Within r2SCAN, BaTeO4 (P21/c) is found to have a root-mean-square displacement of Ba along one axis at 298 K of 0.098 Å, a root-mean-square displacement of Te along one axis at 298 K of 0.079 Å and a root-mean-square displacement of O along one axis at 298 K of 0.107 Å.

Cs3NiF7 (P4/mbm) was studied in r2SCAN+U, where its root-mean-square displacement of Cs along one axis at 298 K equals 0.154 Å, its root-mean-square displacement of Ni along one axis at 298 K equals 0.115 Å and its root-mean-square displacement of F along one axis at 298 K equals 0.165 Å.

BaSrZn2F8 (I-4) was studied in r2SCAN, where its root-mean-square displacement of Ba along one axis at 298 K equals 0.107 Å, its root-mean-square displacement of Sr along one axis at 298 K equals 0.107 Å, its root-mean-square displacement of Zn along one axis at 298 K equals 0.120 Å and its root-mean-square displacement of F along one axis at 298 K equals 0.155 Å.

LiClO4·3H2O (P63mc) was studied in r2SCAN+rVV10, where its root-mean-square displacement of Li along one axis at 298 K equals 0.141 Å, its root-mean-square displacement of H along one axis at 298 K equals 0.212 Å, its root-mean-square displacement of Cl along one axis at 298 K equals 0.123 Å and its root-mean-square displacement of O along one axis at 298 K equals 0.150 Å.

Within r2SCAN+rVV10, Ba$_2$GeAs$_2$ (P2$_1$/c) is found to have a root-mean-square displacement of Ba along one axis at 298 K of 0.106 Å, a root-mean-square displacement of Ge along one axis at 298 K of 0.102 Å and a root-mean-square displacement of As along one axis at 298 K of 0.106 Å.

the titanium manganese rhodium silicide TiMnRhSi (F$\bar{4}$3m) was studied in r2SCAN, where its root-mean-square displacement of Ti along one axis at 298 K equals 0.056 Å, its root-mean-square displacement of Mn along one axis at 298 K equals 0.054 Å, its root-mean-square displacement of Rh along one axis at 298 K equals 0.053 Å and its root-mean-square displacement of Si along one axis at 298 K equals 0.063 Å.

Ba2Zn2As3 (C2/m) was studied in r2SCAN+rVV10, where its root-mean-square displacement of Ba along one axis at 298 K equals 0.097 Å, its root-mean-square displacement of Zn along one axis at 298 K equals 0.110 Å and its root-mean-square displacement of As along one axis at 298 K equals 0.093 Å.

Within r2SCAN, ilmenite NaBiO3 (R-3) is found to have a root-mean-square displacement of Na along one axis at 298 K of 0.117 Å, a root-mean-square displacement of Bi along one axis at 298 K of 0.081 Å and a root-mean-square displacement of O along one axis at 298 K of 0.100 Å.

BaTe$_3$O$_7$ (P2$_1$/c) was studied in r2SCAN, where its root-mean-square displacement of Ba along one axis at 298 K equals 0.123 Å, its root-mean-square displacement of Te along one axis at 298 K equals 0.099 Å and its root-mean-square displacement of O along one axis at 298 K equals 0.127 Å.

Within r2SCAN, 6H-AlCaSi is found to have a root-mean-square displacement of Ca along one axis at 298 K of 0.102 Å, a root-mean-square displacement of Al along one axis at 298 K of 0.133 Å and a root-mean-square displacement of Si along one axis at 298 K of 0.098 Å.

Within r2SCAN, the silver scandium sulfide AgSc$_5$S$_8$ (F$\bar{4}$3m) is found to have a root-mean-square displacement of Ag along one axis at 298 K of 0.124 Å, a root-mean-square displacement of Sc along one axis at 298 K of 0.099 Å and a root-mean-square displacement of S along one axis at 298 K of 0.098 Å.

Li2S (Pnma) was studied in r2SCAN, where its root-mean-square displacement of Li along one axis at 298 K equals 0.144 Å and its root-mean-square displacement of S along one axis at 298 K equals 0.101 Å.

Within r2SCAN, V$_3$AsTe$_3$ (P6$_3$/m) is found to have a root-mean-square displacement of V along one axis at 298 K of 0.082 Å, a root-mean-square displacement of As along one axis at 298 K of 0.083 Å and a root-mean-square displacement of Te along one axis at 298 K of 0.083 Å.

Within r2SCAN+U, the rubidium sodium manganese oxide Rb$_2$NaMnO$_4$ (P2$_1$/m) is found to have a root-mean-square displacement of Rb along one axis at 298 K of 0.144 Å, a root-mean-square displacement of Na along one axis at 298 K of 0.121 Å, a root-mean-square displacement of Mn along one axis at 298 K of 0.102 Å and a root-mean-square displacement of O along one axis at 298 K of 0.144 Å.

Within r2SCAN, caesium hexafluorohafnate (P$\bar{3}$m1) is found to have a root-mean-square displacement of Cs along one axis at 298 K of 0.144 Å, a root-mean-square displacement of Hf along one axis at 298 K of 0.118 Å and a root-mean-square displacement of F along one axis at 298 K of 0.170 Å.

Within r2SCAN+U, the silver manganese oxide AgMn$_3$O$_8$ (C2/m) is found to have a root-mean-square displacement of Ag along one axis at 298 K of 0.098 Å, a root-mean-square displacement of Mn along one axis at 298 K of 0.075 Å and a root-mean-square displacement of O along one axis at 298 K of 0.105 Å.

dicesium sodium yttrium hexachloride (Fm$\bar{3}$m) was studied in r2SCAN+rVV10, where its root-mean-square displacement of Cs along one axis at 298 K equals 0.171 Å, its root-mean-square displacement of Na along one axis at 298 K equals 0.128 Å, its root-mean-square displacement of Y along one axis at 298 K equals 0.108 Å and its root-mean-square displacement of Cl along one axis at 298 K equals 0.185 Å.

the lanthanum yttrium scandium selenide La$_2$YScSe$_6$ (P2$_1$/c) was studied in r2SCAN+rVV10, where its root-mean-square displacement of La along one axis at 298 K equals 0.108 Å, its root-mean-square displacement of Y along one axis at 298 K equals 0.094 Å, its root-mean-square displacement of Sc along one axis at 298 K equals 0.095 Å and its root-mean-square displacement of Se along one axis at 298 K equals 0.106 Å.

the potassium cadmium fluoride K$_6$CdF$_8$ (Fm$\bar{3}$m) was studied in r2SCAN, where its root-mean-square displacement of K along one axis at 298 K equals 0.133 Å, its root-mean-square displacement of Cd along one axis at 298 K equals 0.108 Å and its root-mean-square displacement of F along one axis at 298 K equals 0.131 Å.

the yttrium cobalt titanium oxide Y$_2$CoTiO$_6$ (P2$_1$/c) was studied in r2SCAN+U, where its root-mean-square displacement of Y along one axis at 298 K equals 0.070 Å, its root-mean-square displacement of Co along one axis at 298 K equals 0.066 Å, its root-mean-square displacement of Ti along one axis at 298 K equals 0.063 Å and its root-mean-square displacement of O along one axis at 298 K equals 0.077 Å.

Magnéli phase trivanadium pentoxide (P2/c) was studied in r2SCAN+U, where its root-mean-square displacement of V along one axis at 298 K equals 0.058 Å and its root-mean-square displacement of O along one axis at 298 K equals 0.070 Å.

Within r2SCAN, Al$_4$BaNa$_2$Si$_4$O$_{16}$ (Iba2) is found to have a root-mean-square displacement of Na along one axis at 298 K of 0.121 Å, a root-mean-square displacement of Ba along one axis at 298 K of 0.086 Å, a root-mean-square displacement of Al along one axis at 298 K of 0.074 Å, a root-mean-square displacement of Si along one axis at 298 K of 0.072 Å and a root-mean-square displacement of O along one axis at 298 K of 0.097 Å.

ordered inverse spinel magnesium orthostannate (P4$_1$22) was studied in r2SCAN, where its root-mean-square displacement of Mg along one axis at 298 K equals 0.071 Å, its root-mean-square displacement of Sn along one axis at 298 K equals 0.058 Å and its root-mean-square displacement of O along one axis at 298 K equals 0.070 Å.

the rubidium zinc beryllium fluoride RbZnBe$_3$F$_9$ (P$\bar{6}$c2) was studied in r2SCAN, where its root-mean-square displacement of Rb along one axis at 298 K equals 0.160 Å, its root-mean-square displacement of Zn along one axis at 298 K equals 0.103 Å, its root-mean-square displacement of Be along one axis at 298 K equals 0.104 Å and its root-mean-square displacement of F along one axis at 298 K equals 0.142 Å.

Within r2SCAN, the Ti-Ga compound Ti$_5$Ga$_3$ (P6$_3$/mcm) is found to have a root-mean-square displacement of Ti along one axis at 298 K of 0.075 Å and a root-mean-square displacement of Ga along one axis at 298 K of 0.076 Å.

C$_6$H$_6$CuN$_2$O$_4$ (C2/c) was studied in r2SCAN+rVV10, where its root-mean-square displacement of Cu along one axis at 298 K equals 0.112 Å, its root-mean-square displacement of C along one axis at 298 K equals 0.134 Å, its root-mean-square displacement of O along one axis at 298 K equals 0.145 Å, its root-mean-square displacement of N along one axis at 298 K equals 0.125 Å and its root-mean-square displacement of H along one axis at 298 K equals 0.216 Å.

C15 Ni$_2$Y was studied in r2SCAN, where its root-mean-square displacement of Y along one axis at 298 K equals 0.089 Å and its root-mean-square displacement of Ni along one axis at 298 K equals 0.080 Å.

Ca$_4$NF$_5$ (Immm) was studied in r2SCAN, where its root-mean-square displacement of Ca along one axis at 298 K equals 0.083 Å, its root-mean-square displacement of N along one axis at 298 K equals 0.082 Å and its root-mean-square displacement of F along one axis at 298 K equals 0.107 Å.

Within r2SCAN, D019 lanthanum trialuminide is found to have a root-mean-square displacement of La along one axis at 298 K of 0.076 Å and a root-mean-square displacement of Al along one axis at 298 K of 0.090 Å.

potassium hexahydroxostannate(IV) (R$\bar{3}$) was studied in r2SCAN, where its root-mean-square displacement of K along one axis at 298 K equals 0.136 Å, its root-mean-square displacement of Sn along one axis at 298 K equals 0.097 Å, its root-mean-square displacement of O along one axis at 298 K equals 0.122 Å and its root-mean-square displacement of H along one axis at 298 K equals 0.162 Å.

Within r2SCAN, the Y-Pd-Ga compound YPdGa (Pnma) is found to have a root-mean-square displacement of Y along one axis at 298 K of 0.094 Å, a root-mean-square displacement of Pd along one axis at 298 K of 0.096 Å and a root-mean-square displacement of Ga along one axis at 298 K of 0.097 Å.

ordered CdTe$_{0.75}$Se$_{0.25}$ (P$\bar{4}$3m) was studied in r2SCAN+rVV10, where its root-mean-square displacement of Cd along one axis at 298 K equals 0.154 Å, its root-mean-square displacement of Te along one axis at 298 K equals 0.133 Å and its root-mean-square displacement of Se along one axis at 298 K equals 0.132 Å.